[DFT-PBEsol] ordered ZnS0.5Se0.5 [P-4m2, tetragonal]: single-crystal elastic constant C33 = 97.63 GPa, single-crystal elastic constant C44 = 43.21 GPa, Poisson's ratio (Hill) = 0.309, longitudinal wave speed cL in a polycrystal = 4.853 km/s, polycrystalline transverse sound velocity = 2.552 km/s, ΘD (elastic) = 309.2 K